Simulation summary

r2SCAN+DMFT at 600 K with a fixed double counting run on ThCr2Si2C (P4/mmm), double counting: fixed, bands: r2scan, kelvin: 600 finished: magnetic-ion PDOS normalized to the total DOS at the poorer DMFT gap edge (0 when the gap is absent or determined by a wide band) = 0.00 %